formula, system, theory, remark, closest F-Cu approach [Å], "min. F-F interatomic distance, d_min [Å]", Bader-analysis charge state of the fluorine solute (negative = electrons gained) [e], solute-induced expansion normal to the boundary (relative to the clean boundary) [Å]
F at the (114)[1-10] Σ9 STGB of fcc Cu, "sitting substitutionally on Cu positions, solute excess counted as 3.69 solute atoms per nm²", r2SCAN, a lower structure may exist; the solute changed the boundary's structure, 1.99, 2.53, -0.74, 0.04